Computed values

We ran G0W0 with spin-orbit coupling on Zn4Si2O7(OH)2·H2O (Imm2) and found that its theoretical E$_g$ is 6.54 eV.
We ran HSE06 hybrid DFT on La3Si6N11 (P4bm) and found that its theoretical E$_g$ is 4.28 eV.
When Gd$_{12}$BiNb$_3$O$_{28}$ (C2/m, #12) is calculated with r2SCAN meta-GGA, the theoretical E$_g$ is 2.23 eV.
When zircon-type ScAsO4 (I41/amd) (start: r²SCAN) is calculated with GW (G0W0@r2SCAN), the theoretical E$_g$ is 6.98 eV.
When CdZnTe2 (I-42d) (start: r²SCAN) is calculated with GW (G0W0@r2SCAN), the theoretical E$_g$ is 2.08 eV.
We ran r2SCAN meta-GGA on CoGa$_2$Al$_6$ (P$\bar{6}$2m, #189) and found that its theoretical E$_g$ is 0.00 eV.
When Y$_8$TcSi$_7$O$_{28}$ (P1, #1) is calculated with HSE06 hybrid DFT, the theoretical E$_g$ is 2.52 eV.
We ran HSE06 hybrid DFT on SiO2 (Fd-3m) and found that its theoretical E$_g$ is 7.17 eV. In experiments on SiO2 (α-quartz, P3121), the band gap is 8.9 eV.
We ran HSE06 hybrid DFT on RbGe$_3$As$_3$ (Pnma, #62) and found that its theoretical E$_g$ is 1.50 eV.
When Sr$_4$Ta$_2$O$_9$ (P$\bar{3}$c1, #165) is calculated with HSE06 hybrid DFT, the theoretical E$_g$ is 5.78 eV. Measurements on Sr4Ta2O9 (cubic) find a band gap of 4.81 eV (powder).
We ran HSE06 hybrid DFT on Te$_2$SeO$_7$ (Pmn2$_1$, #31) and found that its theoretical E$_g$ is 4.54 eV.
When FeTi15S32 (Cm) is calculated with r2SCANh, the theoretical E$_g$ is 0.36 eV.
We ran HSE06 hybrid DFT on CdInAsS (R3m, #160) and found that its theoretical E$_g$ is 0.91 eV.
When Ga$_2$SiS (P$\bar{4}$m2, #115) is calculated with HSE06 hybrid DFT, the theoretical E$_g$ is 1.01 eV.
We ran r2SCANh on Hg$_{15}$Cd$_{17}$O$_{32}$ (C2/m, #12) (spin polarization neglected) and found that its theoretical E$_g$ is 1.79 eV.
When Pm$_{16}$CrSe$_7$O$_{48}$ (P$\bar{1}$, #2) is calculated with HSE06 hybrid DFT (remark: 4f levels left out), the theoretical E$_g$ is 2.17 eV.
We ran HSE06 hybrid DFT on Ca$_{14}$HgCdO$_{16}$ (P4/mmm, #123) and found that its theoretical E$_g$ is 2.78 eV.
We ran r2SCAN meta-GGA on L12 Fe$_3$Al and found that its theoretical E$_g$ is 0.00 eV. Measurements on Fe3Al (Fm-3m) find a band gap of 0 eV (metallic, no gap).
When anti-Ruddlesden-Popper Sr$_4$Sb$_2$O is calculated with r2SCAN meta-GGA, the theoretical E$_g$ is 1.35 eV.
When MoSe (P6$_3$/m, #176) is calculated with HSE06 hybrid DFT, the theoretical E$_g$ is 0.00 eV.
When K$_3$La(PO$_4$)$_2$ (P2$_1$/m, #11) is calculated with HSE06 hybrid DFT, the theoretical E$_g$ is 6.90 eV.
We ran r2SCAN0 on Y$_{16}$Al$_{15}$TiO$_{48}$ (P$\bar{1}$, #2) and found that its theoretical E$_g$ is 4.09 eV.
We ran HSE06 hybrid DFT on Sm2Ti2O7 (Fd-3m) (remark: 4f levels left out) and found that its theoretical E$_g$ is 4.48 eV. Experimentally, it has an optical gap of 3.8 eV (pyrochlore, powder, 298 K, direct, UV-visible absorption Tauc plot).
When MnGe53 (F-43m) is calculated with r2SCAN meta-GGA, the theoretical E$_g$ is 0.00 eV.
When Ti15VN16 (Im-3m) is calculated with r2SCAN meta-GGA, the theoretical E$_g$ is 0.00 eV.
We ran HSE06 hybrid DFT on Cu2BeSnTe4 (Pc) and found that its theoretical E$_g$ is 0.72 eV.
We ran r2SCAN+U on MgMnF6 (R-3) and found that its theoretical E$_g$ is 3.56 eV.
We ran DD-RSH-CAM with spin-orbit coupling on LiBaN (Pnma, #62) and found that its theoretical E$_g$ is 1.52 eV.
We ran r2SCAN+rVV10 on Cs6OCl4 (R-3c) and found that its theoretical E$_g$ is 2.49 eV.
We ran HSE06 hybrid DFT on Ba$_2$Nb$_2$O$_7$ (Cmcm, #63) and found that its theoretical E$_g$ is 3.94 eV.
When AlAsO3 (Pnma) is calculated with G0W0 with spin-orbit coupling, the theoretical E$_g$ is 5.37 eV.
When Ba$_7$Cu$_{24}$MgO$_{32}$ (Fmm2, #42) is calculated with HSE06 hybrid DFT, the theoretical E$_g$ is 2.82 eV.